Simulation summary

When ZrSrTeO6 (P312, trigonal) (external pressure of 6 GPa) is calculated with DFT-LDA (remark: doubtful), the mh* (harmonic average over directions) is 5.477 m_e. We ran GGA-PBEsol on the sodium chloride NaCl3 (R-3m, rhombohedral) (+1% uniaxial deformation along [1-100]) (remark: doubtful) and found that its mh* (harmonic average over directions) is 2.302 m_e. When InAl3SbAs3 (P3m1) (-2% biaxial strain in the (0001) plane) is calculated with TM, the mh* (harmonic average over directions) is 0.254 m_e. We ran GGA-PBEsol on the potassium lead bromide K2PbBr4 (C2/m, monoclinic) and found that its mh* (harmonic average over directions) is 0.994 m_e. When the zinc indium oxide Zn5In2O8 (I-4m2, tetragonal) is calculated with r2SCAN meta-GGA (remark: doubtful), the mh* (harmonic average over directions) is 0.647 m_e. We ran GGA-PBEsol on the calcium zirconium tin sulfide Ca2ZrSnS6 (P2_1/c, monoclinic) (+1.6% equibiaxial strain in (001), other strain components zero) and found that its mh* (harmonic average over directions) is 0.541 m_e, its E_strained − E_unstrained is 5.405 meV/atom and its average in-plane stress (tensile positive) is 2.543 GPa. When TiSiO4 (F-43m) is calculated with r2SCAN meta-GGA (remark: doubtful), the mh* (harmonic average over directions) is 1.657 m_e. When the magnesium aluminum bismuth oxide Mg2AlBiO6 (R3, rhombohedral) ((0001) plane strained biaxially by +1.6%) is calculated with HSE06 hybrid DFT (remark: doubtful), the mh* (harmonic average over directions) is 1.892 m_e. When the barium strontium scandium oxide BaSr2Sc4O9 (R-3m, rhombohedral) is calculated with r2SCAN meta-GGA, the mh* (harmonic average over directions) is 1.302 m_e. We ran r2SCAN meta-GGA on ordered CdS0.25Se0.5Te0.25 (P-4m2, tetragonal) (-1% uniaxial deformation along [001]) and found that its mh* (harmonic average over directions) is 0.257 m_e, its E_strained − E_unstrained is 0.232 meV/atom and its uniaxial stress (+ tensile, − compressive) is -0.219 GPa. We ran r2SCAN meta-GGA on ordered Mg0.25Zn0.75O (Cm, monoclinic) and found that its mh* (harmonic average over directions) is 0.820 m_e. When M-type TaLuO4 ((001) plane strained biaxially by -0.5%) is calculated with SOGGA11, the mh* (harmonic average over directions) is 2.023 m_e. When the cesium indium bismuth iodide Cs2InBiI6 (R3, rhombohedral) is calculated with r2SCAN meta-GGA, the mh* (harmonic average over directions) is 0.062 m_e. We ran r²SCAN+D4 on C2HgN2S2 (C2/m, monoclinic) and found that its mh* (harmonic average over directions) is 1.059 m_e. When C13H10N4O5 (C2, monoclinic) ((010) plane strained biaxially by -3%) is calculated with rVV10 (remark: doubtful), the mh* (harmonic average over directions) is 2.500 m_e. We ran GGA-PBEsol on GeSiO3 (P2/c, monoclinic) and found that its mh* (harmonic average over directions) is 3.215 m_e, its arithmetic mean of the Voigt and Reuss shear moduli is 29.56 GPa, its Young's modulus E in the Hill approximation is 70.64 GPa, its Poisson's ratio (Voigt–Reuss–Hill average) is 0.195 and its polycrystalline P-wave velocity is 4.724 km/s. When Ag2SrC2O6 (P-3, trigonal) is calculated with r²SCAN+rVV10 (remark: doubtful), the mh* (harmonic average over directions) is 2.543 m_e. We ran HSE06 hybrid DFT on CsHgTlCl6 (P312) (remark: doubtful) and found that its mh* (harmonic average over directions) is 4.614 m_e. When ZnCu2Pb2O2S2 (I4/mmm, tetragonal) is calculated with HLE17, the mh* (harmonic average over directions) is 0.880 m_e. When PtNa2C6N6 (P-31m, trigonal) ((0001) plane strained biaxially by +0.5%) is calculated with GGA-PBEsol (remark: doubtful), the mh* (harmonic average over directions) is 3.427 m_e. We ran HSE06 hybrid DFT on GeO2 (C2/m, monoclinic) (+1% uniaxial deformation along [001]) (remark: doubtful) and found that its mh* (harmonic average over directions) is 3.221 m_e. We ran vdW-DF on the lead mercury sulfide Pb4HgS5 (R-3m, rhombohedral) and found that its mh* (harmonic average over directions) is 0.380 m_e. We ran r2SCAN meta-GGA on Mg2LaZnSb3 (P63/mmc) and found that its mh* (harmonic average over directions) is 0.156 m_e. Experiment gives TiO2 (anatase, I41/amd) a hole mass of 0.8 m_e. We ran r2SCAN meta-GGA on bronze-phase TiO2 and found that its mh* (harmonic average over directions) is 3.804 m_e. We ran r2SCAN meta-GGA on In3Al3P2As4 (P3m1) (-1.5% biaxial strain in the (0001) plane) and found that its mh* (harmonic average over directions) is 0.220 m_e, its E_strained − E_unstrained is 5.355 meV/atom and its average in-plane stress (tensile positive) is -2.346 GPa. We ran GGA-PBEsol on Fe2P2O7 (C2/m, monoclinic) (+0.5% uniaxial deformation along [010]) (remark: doubtful: the gap is so narrow that the bands may be inverted) and found that its mh* (harmonic average over directions) is 5.200 m_e. When double perovskite NbLa2LiO6 is calculated with GGA-PBEsol (remark: doubtful), the mh* (harmonic average over directions) is 2.369 m_e. When the silver copper sulfide Ag3CuS2 (I4_1/a, tetragonal) ((001) plane strained biaxially by +0.8%) is calculated with r2SCAN meta-GGA (remark: doubtful), the mh* (harmonic average over directions) is 0.708 m_e. When 2H-MoTe2 (P63/mmc) (+1.5% biaxial strain in the (11-20) plane, other dimensions held) is calculated with HISS (remark: doubtful), the mh* (harmonic average over directions) is 1.103 m_e. We ran mTASK on ordered In0.6Al0.4P0.8Sb0.2 (R3m, rhombohedral) and found that its mh* (harmonic average over directions) is 0.299 m_e. We ran PBEsol+SOC on Gd2CN2O2 (P-3m1, trigonal) ((0001) plane strained biaxially by -0.75%) and found that its mh* (harmonic average over directions) is 2.643 m_e, its max. atomic spin moment ms is 6.737 μB and its largest single-atom μ_orb (magnitude) is 0.015 μB. In experiments on unstrained AlCuS2 (I-42d), the hole mass is 1.1 m_e (single crystal, heavy holes, topmost valence band V1, from exciton translation mass 1.0-1.3, exciton reflectivity analysis). When chalcopyrite AlCuS2 (+1% equibiaxial strain in (001), other strain components zero) is calculated with r2SCAN meta-GGA, the mh* (harmonic average over directions) is 0.901 m_e, the E_strained − E_unstrained is 1.920 meV/atom and the average in-plane stress (tensile positive) is 1.808 GPa.